Within unimolecular rate theory on ωB97M(2)//PBE0-D3(BJ), gaseous AlH(CH3)I (partial pressure 10 Pa in 100 Pa of N2) (remark: the same calculation in ωB97M-V missed its lab check on main-group rates; faster routes may be missing) is found to have a lg(k/s⁻¹) at 100 °C, total for one-step unimolecular decomposition of -24.4, a lg(k/s⁻¹) at 200 °C, total for one-step unimolecular decomposition of -16.6, a lg(k/s⁻¹) at 300 °C, total for one-step unimolecular decomposition of -11.4, a lg(k/s⁻¹) at 400 °C, total for one-step unimolecular decomposition of -7.8 and a T_dec (total one-step unimolecular decomposition rate = 0.01 s⁻¹) of 660 °C.